Simulation summary

Formula  Space group  Case  Functional  Remark  Result
Cd5HgO6  C2/m  (001) in-plane biaxial strain of +1.6%  GGA-PBEsol  -  volume 13.4 Å^3/atom
Ni3Ga2Se2  R-3m  -  PET-OMat-S (machine-learned potential)  -  ΔHf -0.29 eV atom⁻¹
C20H13Br2N  P-1  -  rVV10  without LO-TO splitting  ω_max(Γ) 3131 cm-1
Cu2ZnGaTe4  Ama2  -  GGA-PBEsol  -  density of states within about 0.4 eV of the Fermi energy 0.320 states/eV per atom; Voigt–Reuss–Hill shear modulus 20.56 GPa; isotropic Young's modulus in the Voigt–Reuss–Hill (VRH) scheme 55.03 GPa; maximum phonon frequency at Γ (simulation cell) 211.0 cm-1; energy relative to the I-42m ordering 6.258 meV per atom; Voigt-Reuss-Hill Poisson ratio ν_VRH 0.338